With transition-state theory on rev-vdW-DF2//r²SCAN+rVV10, we obtain for the reaction [C6H6N]* + HfCl4 → Cl* + [C6H6N]HfCl3 at a full inhibitor layer of aniline (bound by aniline + OH* → C6H6N* + H2O; 4.9 per nm²), less one molecule per cell, on hydroxylated wurtzite ZnO(0001), with 5.6 bridging OH per nm² (1.44 nm² cell, gas at 10 Pa) (remark: not checked against measurements; from a constrained structure, not a true saddle; in the adsorbed product the ligand only bridges to the surface; the constraint may raise the top; the polar slab has an unscreened field; with estimated vibrations) a log₁₀ of the net reaction rate per surface site (s⁻¹) at 150 °C, side reactions ignored of -11.9, a log₁₀ of the net reaction rate per surface site (s⁻¹) at 250 °C, side reactions ignored of -9.8 and a log₁₀ of the net reaction rate per surface site (s⁻¹) at 350 °C, side reactions ignored of -8.4. With transition-state theory on r²SCAN+rVV10, we obtain for bis(tert-butylimido)bis(dimethylamido)molybdenum adsorbed on a-HfO2 with an OH site density of 6.7 sites/nm² (at a gas pressure of 10 Pa, in a 2.39 nm² simulation cell) (remark: not checked against measurements; one patch of a glass that a learned potential made) a log₁₀ of the equilibrium fractional surface coverage of the undissociated molecule at 250 °C, reactions excluded of -4.3. With transition-state theory on r²SCAN+rVV10, we obtain for the reaction [C9H21NO3Si]H* + Ru(EtCp)2 → [C9H21NO3Si]Ru(EtCp)* + EtCpH (Ru(EtCp)2 = bis(ethylcyclopentadienyl)ruthenium) at a full inhibitor layer of (3-aminopropyl)triethoxysilane (bound by APTES → SiC9H22NO3* + H*; 1.7 per nm²) on a-Si3N4 slab terminated by NH2 (4.3 nm⁻²) and NH (4.3 nm⁻²) (at a gas pressure of 10 Pa, in a 1.16 nm² simulation cell) (remark: not checked against measurements; a spectator ligand has slipped on or left its metal; an unconfirmed saddle; its edge-sharing tetrahedra may be unusually reactive; one patch of a glass that a learned potential made; the reference layer relaxed to a lower form; the slab has a lower form; with estimated vibrations) a log₁₀ of the Arrhenius prefactor for the surface reaction starting from the adsorbed state, in s⁻¹, at 250 °C of 12.9 and a log10 of the forward rate constant from the adsorbed state (s⁻¹) at 250 °C of -22.0. Calculations on the reaction O-H* + Ru(EtCp)2 → O-Ru(EtCp)* + EtCpH (Ru(EtCp)2 = bis(ethylcyclopentadienyl)ruthenium) at a full inhibitor layer of benzoic acid (bound by PhCOOH + OH* → C7H5O2* + H2O; 3.4 per nm²), less one molecule per cell, on a-SiO2 with an OH site density of 4.1 sites/nm² (at a gas pressure of 10 Pa, in a 1.45 nm² simulation cell) with transition-state theory on optB88-vdW//r²SCAN+rVV10 (remark: not checked against measurements; one patch of a glass that a learned potential made; the slab has a lower form; with estimated vibrations) yield an activation energy for reaction out of the adsorbed state from the Arrhenius equation at 250 °C of 3.73 eV, a log10 of the forward rate constant from the adsorbed state (s⁻¹) at 250 °C of -24.9, a log kb (base 10, backward reaction, s⁻¹) at 250 °C of 6.7 and a lg of the reactive collision probability at the surface at 250 °C of -28.8. With transition-state theory on rev-vdW-DF2//r²SCAN+rVV10 (no better than guessing on published processes), we obtain for the initial uptake of bis(2,4-dimethylpentadienyl)ruthenium with no inhibitor on bare Ru(0001) versus amorphous Si3N4 with surface densities of 4.3 nm⁻² NH2 and 4.3 nm⁻² NH (partial pressure of the precursor: 10 Pa) (remark: this method missed its lab check on sticking probabilities; first steps on ideal surfaces, not a film's selectivity; one patch of a glass that a learned potential made; the slab has a lower form; this approach missed its lab check on selectivity; uptake on Ru(0001) may be too high; uptake on Si3N4 may be too high) a log10(R_Ru(0001)/R_Si3N4) for uptake at 150 °C of 10.6, a log10(R_Ru(0001)/R_Si3N4) for uptake at 250 °C of 9.7 and a log10(R_Ru(0001)/R_Si3N4) for uptake at 350 °C of 9.1. Calculations on the reaction [C6H6N]* + ZnEt2 → Et* + [C6H6N]ZnEt (ZnEt2 = diethylzinc) at a full inhibitor layer of aniline (bound by aniline + OH* → C6H6N* + H2O; 4.5 per nm²) on a-Al2O3 with an OH site density of 7.2 sites/nm² (slab cell with a surface area of 1.11 nm²) with rev-vdW-DF2//r²SCAN+rVV10 (remark: not checked against measurements; a higher saddle may lie on the way; one patch of a glass that a learned potential made; the slab has a lower form) yield an ETS − E(separated reactants) of 2.32 eV and a transition-state energy relative to the adsorbed state of 2.72 eV. Calculations on the reaction Mo(MeCp)(CO)2(NO) → Mo(CO)2(NO)* + MeCp* (Mo(MeCp)(CO)2(NO) = dicarbonyl(methylcyclopentadienyl)(nitrosyl)molybdenum) on a-Ta2O5 with an OH site density of 4.7 sites/nm² (slab cell with a surface area of 1.27 nm²) with rev-vdW-DF2//r²SCAN+rVV10 (remark: r2SCAN+rVV10 missed its lab check on barriers; one patch of a glass that a learned potential made; the saddle may be that of another motion; the slab has a lower form) yield a transition-state energy relative to the adsorbed state of 1.94 eV and an ETS − E(separated reactants) of 0.84 eV. With transition-state theory on rev-vdW-DF2//r²SCAN+rVV10, we obtain for the reaction [C6H5FN]* + MoCl5 → Cl* + [C6H5FN]MoCl4* at a full inhibitor layer of FC6H4NH2 (bound by FC6H4NH2 → C6H5NF* + ½ H2; 2.7 per nm²) on clean tungsten (110) surface (at a gas pressure of 10 Pa, in a 1.48 nm² simulation cell) (remark: not checked against measurements; each molecule is taken to wait as the bound ion; from a constrained structure, not a true saddle; the adsorbed precursor is ionized, so this holds only at about one per cell; with estimated vibrations) an activation energy for reaction out of the adsorbed state from the Arrhenius equation at 400 °C of 0.99 eV, a log10 of the forward rate constant from the adsorbed state (s⁻¹) at 400 °C of 3.9 and a log₁₀ of the forward reaction rate per surface site (s⁻¹) at 400 °C, back reaction ignored of 0.6. With r²SCAN+rVV10, we obtain for the reaction Hf(NMe2)4 → Hf(NMe2)3* + NMe2* (Hf(NMe2)4 = tetrakis(dimethylamido)hafnium) at a full inhibitor layer of aniline (bound by aniline → C6H6N* + ½ H2; 3.7 per nm²), less one molecule per cell, on clean copper (110) surface (slab cell with a surface area of 1.08 nm²) (remark: not checked against measurements) an ETS − E(separated reactants) of -0.64 eV, a transition-state energy relative to the adsorbed state of 1.04 eV and a reaction energy from the separated reactants to the adsorbed products of -1.10 eV. With rev-vdW-DF2//r²SCAN+rVV10, we obtain for bis(acetylacetonato)dicarbonylruthenium adsorbed on a full inhibitor layer of acetic acid (bound by AcOH → C2H3O2* + ½ H2; 7.6 per nm²) on clean ruthenium (0001) surface (slab cell with a surface area of 1.57 nm²) (remark: not checked against measurements) a molecular adsorption energy (negative if bound) of -0.43 eV. With r²SCAN+rVV10, we obtain for the reaction [C4H9O3P]H* + MoO2Cl2 → [C4H9O3P]MoOCl2(OH)* at a full inhibitor layer of butylphosphonic acid (bound by BuPO3H2 → PC4H10O3* + ½ H2; 5.4 per nm²) on clean cobalt (0001) surface (slab cell with a surface area of 1.47 nm²) (remark: an unconfirmed saddle) a Bader atomic charge of the H atom taking part in the reaction, at the transition state of 0.63 e and a Bader atomic charge of the Mo atom taking part in the reaction, at the transition state of 2.27 e. With transition-state theory on HSE06-D3(BJ)//r²SCAN+rVV10, we obtain for the reaction O-H* + Hf(NMe2)4 → O-Hf(NMe2)3* + HNMe2 (Hf(NMe2)4 = tetrakis(dimethylamido)hafnium) at a full inhibitor layer of aniline (bound by aniline + OH* → C6H6N* + H2O; 3.3 per nm²), less one molecule per cell, on hydroxylated (0001) surface of hexagonal La2O3 with 10.0 OH groups per nm² (at a gas pressure of 10 Pa, in a 1.20 nm² simulation cell) (remark: not checked against measurements; the slab has a lower form; the surface has many forms, and lower ones may exist; with estimated vibrations) a log10 of the forward rate constant from the adsorbed state (s⁻¹) at 250 °C of -0.5. With transition-state theory on HSE06-D3(BJ)//r²SCAN+rVV10, we obtain for tetrakis(dimethylamido)hafnium adsorbed on a full inhibitor layer of butanethiol (bound by BuSH + NH2* → C4H9S* + NH3; 3.4 per nm²) on Si(100)-(2×1) with one Si–NH2 and one Si–H per dimer and all Si–NH2 sites along the same edge of the row (at a gas pressure of 10 Pa, in a 1.18 nm² simulation cell) (remark: not checked against measurements; with estimated vibrations) a log₁₀ of the equilibrium fractional surface coverage of the undissociated molecule at 250 °C, reactions excluded of -9.5. With transition-state theory on rev-vdW-DF2//r²SCAN+rVV10, we obtain for the reaction Mo(CO)6 → Mo(CO)5* + CO* at a full inhibitor layer of N,N-dimethylaniline (bound by PhNMe2 → C8H10N* + ½ H2; 2.0 per nm²), less one molecule per cell, on clean molybdenum (110) surface (at a gas pressure of 10 Pa, in a 1.54 nm² simulation cell) (remark: not checked against measurements; an unconfirmed saddle; with estimated vibrations) an activation energy for reaction out of the adsorbed state from the Arrhenius equation at 250 °C of 0.37 eV, a log10 of the forward rate constant from the adsorbed state (s⁻¹) at 250 °C of 9.5, a log kb (base 10, backward reaction, s⁻¹) at 250 °C of 7.2 and a log₁₀ of the forward reaction rate per surface site (s⁻¹) at 250 °C, back reaction ignored of 4.2. With rev-vdW-DF2//r²SCAN+rVV10, we obtain for the reaction Ru(chd)(CO)3 → Ru(chd)(CO)2* + CO (Ru(chd)(CO)3 = tricarbonyl(1,3-cyclohexadiene)ruthenium) on model Ru native oxide: disordered RuO2 overlayer on Ru(0001), 3.8 OH per nm² (slab cell with a surface area of 1.57 nm²) (remark: r2SCAN+rVV10 missed its lab check on barriers; a structure isn't fully relaxed; its electronic state is in doubt; one patch of a glass that a learned potential made; other bonds change too) an ETS − E(separated reactants) of 0.07 eV and a largest barrier from any local minimum along the path of 1.19 eV. Calculations on the reaction Mo(cht)(CO)3 → C10H7MoO3* + H* (by C-H scission, on the surface's metal atoms; Mo(cht)(CO)3 = tricarbonyl(cycloheptatriene)molybdenum) at a full inhibitor layer of 3-hexyne (bound by hexyne → C6H9* + ½ H2; 2.8 per nm²), less one molecule per cell, on clean (100)-oriented TiN surface (slab cell with a surface area of 1.78 nm²) with rev-vdW-DF2//r²SCAN+rVV10 (remark: not checked against measurements; from a constrained structure, not a true saddle; its electronic state is in doubt; other bonds change too) yield a transition-state energy relative to the adsorbed state of 1.52 eV. With r²SCAN+rVV10, we obtain for the reaction Ru(acac)(CO)2* + H2 → RuH(CO)2* + Hacac on amorphous MoO3 with 4.1 OH per nm² (a model of molybdenum's native oxide), carrying the product of O-H* + Ru(acac)2(CO)2 → O-Ru(acac)(CO)2* + Hacac (slab cell with a surface area of 1.46 nm²) (remark: one patch of a glass that a learned potential made; the precursor's own reaction is doubtful) a d_Ru-H (new bond, product state) of 1.54 Å. Calculations on the reaction aniline → NHPh* + H* (by N-H scission) on bare CoSi2(111) slab with a Si-Co-Si top trilayer (slab cell with a surface area of 1.10 nm²) with RPBE//r²SCAN+rVV10 (remark: r2SCAN+rVV10 missed its lab check on barriers) yield a transition-state energy relative to the adsorbed state of 1.02 eV and an ETS − E(separated reactants) of 0.97 eV. With rev-vdW-DF2//r²SCAN+rVV10, we obtain for the reaction Ru(tmm)(CO)3 → Ru(tmm)(CO)2* + CO (Ru(tmm)(CO)3 = tricarbonyl(trimethylenemethane)ruthenium) at a full inhibitor layer of 3-hexyne (bound by hexyne + H* → C6H11*; 2.7 per nm²) on OH-terminated a-WO3 (4.1 OH/nm²) as a model for tungsten native oxide (slab cell with a surface area of 1.46 nm²) (remark: not checked against measurements; from a constrained structure, not a true saddle; one patch of a glass that a learned potential made) an ETS − E(separated reactants) of 1.80 eV, a transition-state energy relative to the adsorbed state of 2.37 eV and a ΔETS, inhibited minus uninhibited surface, each at its best site of 0.73 eV. Calculations on (tert-butyl)phosphine adsorbed on H/Si0.5Ge0.5(100)-(2×1) (two H per dimer, one on each atom) (slab cell with a surface area of 1.22 nm²) with ωB97M-V//r²SCAN+rVV10 (remark: not checked against measurements; one random arrangement of the alloy) yield a molecular adsorption energy (negative if bound) of -0.46 eV.